{"compound": "P at the (21-31) twin boundary in hcp Ru", "system": "most stable interstitial site, one solute atom per 0.93 nm²", "method": "DFT-r2SCAN", "remark": "this method missed its lab check", "impurity segregation energy with respect to the substitutional position in bulk Ru (negative = attractive) [eV]": -2.00}
{"compound": "the aqueous equilibrium [Cu(H2O)4]⁺ + C3H3NS ⇌ [Cu(C3H3NS)(H2O)3]⁺ + H2O", "system": "ligand, in any protonation state: thiazole", "method": "LC-ωPBE-D3(BJ)/SMD//B3LYP-D4 with no outer waters", "remark": "the same calculation in ωB97M-V/SMD missed its lab check; the method's mean absolute error on like measurements is 8.8 log units", "binding constant expressed as log10 K at 25 °C": 4.4}
{"compound": "CH3I* on Co(0001)", "method": "RPBE//rev-vdW-DF2", "remark": "the same calculation in rev-vdW-DF2 missed its lab check", "adsorption energy ΔE_ads (exothermic negative) [eV]": -0.16, "E_form (ref. CH4(g), HI(g), H2(g)) [eV]": 0.58}
{"compound": "reaction ScCp2Cl* + Al(N(CH3)2)2* → ScCp2* + Al(N(CH3)2)2Cl* on Al/Sc-terminated Al3Sc(111)", "method": "RPBE//rev-vdW-DF2", "remark": "this method puts whole depositions too far uphill", "reaction energy with each species adsorbed separately [eV]": 0.63}
{"compound": "amorphous Si4O5N2 network", "system": "one Xe atom, lowest-energy interstitial site of one cell, centre 3.17 Å from the nearest pristine host atom, shortest contact with the host Xe···O 3.25 Å", "method": "r²SCAN on r²SCAN+rVV10 geometries", "remark": "not checked against measurements; a learned potential made the glass", "solution energy (relative to the free gas, negative if bound) [eV]": 0.20}
{"compound": "yttrium- and hydrogen-doped tetragonal Hf0.5Zr0.5O2 (space group P42/nmc) with Y on 3.12% of the cation sites and H on 1.56% of the anion sites", "system": "σ = 0, single SQS configuration, Zr16Hf15YO63H", "method": "DFT-PBEsol", "remark": "not checked against measurements", "one third of the trace of the optical dielectric tensor": 5.38}
{"compound": "Hf0.5Zr0.5O2 in the antipolar Pbca structure with a cation-site Si doping level of 9.38%", "system": "σ = 0, single SQS configuration, Zr15Hf14Si3O64", "method": "DFT-PBEsol", "remark": "not checked against measurements", "energy relative to the polar orthorhombic Pca2_1 phase [meV per formula unit]": 24.6}
{"compound": "amorphous gallium-zinc oxide (1:5 Ga:Zn)", "system": "Ga atom (neighbours O at 1.84, 1.85 and 1.87 Å; nearest metal Zn at 2.67 Å; 2.77 Å from the defect) with the most spin in its sphere at an O vacancy holding one H (charge 0; as H on metal; the missing O was bonded to 1 Ga and 2 Zn; nearest metals Zn at 1.8 Å, Zn at 2.1 Å, Zn at 2.7 Å, Zn at 2.8 Å and Ga at 2.8 Å)", "method": "LAK on r²SCAN geometries", "remark": "a learned potential made the glass; the structure isn't a minimum in HSE06; this form is never the stable one in HSE06", "s-channel spin population in the atom's projector augmented-wave sphere [electrons]": 0.055, "p-orbital spin population in the atom's PAW sphere [electrons]": 0.068, "d component of the site-projected spin magnetisation (PAW sphere) [electrons]": 0.021}
{"compound": "Ni(NO)* → Ni* + NO* on the Ni(111) surface", "method": "r²SCAN+rVV10//rev-vdW-DF2", "remark": "this method puts whole depositions too far uphill; a ligand is bound by another atom than usual", "reaction energy with each species adsorbed separately [eV]": 0.16}
{"compound": "Ge(100) (2×1) reconstructed surface with every dimer atom capped by one H", "system": "SiH2Cl2 adsorbed, 1.28 nm² supercell", "method": "HSE06-D3(BJ)//r²SCAN+rVV10", "remark": "not checked against measurements", "E_ads of the molecule (negative = bound) [eV]": -0.44}
{"compound": "layer of adsorbed NH3 on the Al-terminated γ-TiAl(110) slab", "system": "surface cell area 1.37 nm²", "method": "RPBE//rev-vdW-DF2", "remark": "not checked against measurements; the program warned about an electronic state", "adsorption energy per adsorbate averaged over the adlayer, 6.6 per square nanometre, negative if bound [eV]": -0.07}
{"compound": "short-circuited SrMoO3(001)/wurtzite Al0.67Sc0.33N(0001)/SrMoO3(001) capacitor with SrO-terminated electrodes", "system": "8 cation planes thick, ordered alloy with zigzag chains of the rarer cation, cubic perovskite SrMoO3 strained to fit the film, abrupt single-domain model, at the interface that the polarization points toward", "method": "r²SCAN+rVV10", "remark": "not checked against measurements; an electrode reconstructed", "areal density of N(film)–Sr(electrode) contacts [per nm²]": 6.0, "length of the shortest contact between nitrogen in the film and strontium in the electrode [Å]": 2.86, "mean contact distance d(N_film–Sr_electrode) [Å]": 3.07, "areal density of Al(film)–Sr(electrode) contacts [per nm²]": 12.1, "length of the shortest contact between aluminum in the film and strontium in the electrode [Å]": 3.09, "mean contact distance d(Al_film–Sr_electrode) [Å]": 3.36}
{"compound": "amorphous oxide with a metal composition of In:Ga:Zn = 3:1:2", "system": "O atom (bonded to 1 In, 2 Ga and 1 Zn at 1.89 to 2.14 Å), quenched structure 6, no defects", "method": "DFT-r2SCAN", "remark": "such values missed their lab check; a learned potential made the glass", "¹⁷O quadrupole coupling C_Q (eQV_zz/h) [MHz]": -2.09, "EFG tensor asymmetry": 0.19}
{"compound": "clean (10-10)-oriented AlN surface", "system": "surface Al atom (bonded to 3 N, and to Cl of the adsorbate; 0.1 Å above the adsorbate-free surface's top heavy atom) beside the adsorbed product of the step MoO2Cl2 → MoO2Cl* + Cl*, adsorbate coverage of 1.08 per nm²", "method": "HSE06 ΔSCF on r²SCAN+rVV10 geometries", "remark": "its lab check passed, but had no case like this; the product may have lower forms", "Al 2p3/2 binding energy shift relative to the substrate peak [eV]": 1.01}
{"compound": "thermal ALD growth of CoSi on the Co/Si-terminated (100) surface of CoSi from cobalt N,N'-dimethylacetamidinate, Co(Me-amd)2, followed by SiH2I2", "system": "doses: 10 Pa for 2 s then 100 Pa for 10 s, with 5 s purges, Me-amd: N,N'-dimethylacetamidinate", "method": "a mean-field microkinetic model on r²SCAN+rVV10//rev-vdW-DF2 (worse than guessing on published processes)", "remark": "this model missed its lab check; growth from the precursor alone may be false; the precursor already loosens a ligand as it lands; the model has no sink for the precursor's carbon, so any that stays limits growth; some by-products' volatility is assumed; the precursor may be bound too weakly, as this method favours another spin; the slab's lower magnetic state isn't used; unlimited, CVD-like growth from an endless supply of gas, off the film's composition, with solid C favoured", "net growth per cycle (GPC) of Co at 200 °C [atoms/nm²]": 13, "net growth per cycle (GPC) of Si at 200 °C [atoms/nm²]": 25, "net growth per cycle (GPC) of Co at 300 °C [atoms/nm²]": 310, "net growth per cycle (GPC) of Si at 300 °C [atoms/nm²]": 620, "net growth per cycle (GPC) of Co at 400 °C [atoms/nm²]": 5100, "net growth per cycle (GPC) of Si at 400 °C [atoms/nm²]": 10000}
{"compound": "beta-silicon nitride", "system": "Sn incorporated on the Si sublattice, total spin moment of 0 μB in the 0 charge state and 1 μB in the -1 charge state", "method": "HISS", "remark": "one charge is never the lowest (negative U); such values missed their lab check", "emission linewidth at 0 K for hole capture by the -1 charge state [eV]": 0.61}